{"formula": "gaseous SiOI⁻", "case": "singlet, anion of: iodooxosilicon", "xc": "ωB97X-D3(BJ)", "r(Si-O) [angstrom]": 1.534, "r(Si-I) [angstrom]": 2.779, "I–Si–O angle [°]": 108}
{"formula": "intermediate in the aqueous cleavage of the Si-O bond of Si(OSiH3)(OH)2-OSiH3 (a cluster model of SiO2) by water (helped by NH3)", "case": "3 further explicit waters, etchant at 1 mol/L, associative path; at this point: adduct", "xc": "B3LYP-D4/C-PCM", "silicon–oxygen separation along the bond to the leaving group [angstrom]": 1.801}
{"formula": "the second transition state in the aqueous cleavage of the Si-O bond of Si(NHSiH3)(OSiH3)(OH)-OSiH3 (a cluster model of silicon oxynitride) by HF with H3O⁺", "case": "3 further explicit waters, etchant at 1 mol/L, its parts already together, associative path; at this point: Si-O breaks and H transfer", "xc": "B3LYP-D4/C-PCM", "silicon–oxygen separation along the bond to the leaving group [angstrom]": 2.324, "magnitude of the imaginary wavenumber [cm-1]": 136}
{"formula": "second intermediate in the aqueous cleavage of the Si-O bond of SiF3-OSiH3 (a cluster model of SiO2) by water", "case": "3 further explicit waters, in pure water, associative path; at this point: adduct", "xc": "B3LYP-D4/C-PCM", "silicon–oxygen separation along the bond to the leaving group [angstrom]": 1.674}